When a Ga atom (bonded to 4 O; 2.05 Å from the defect) at an O vacancy (charge +2; the missing O was bonded to 1 Ga and 3 Zn; nearest metals Zn at 1.8 Å, Ga at 2.0 Å, Zn at 2.8 Å, Zn at 2.8 Å and In at 3.5 Å) in amorphous InGaZnO4 of low density (5.24 g/cm³) is calculated with LAK on r²SCAN geometries (remark: such values missed their lab check; a learned potential made the glass; includes a lasting rearrangement of the glass), the ⁷¹Ga quadrupolar coupling constant C_Q is 15.0 MHz.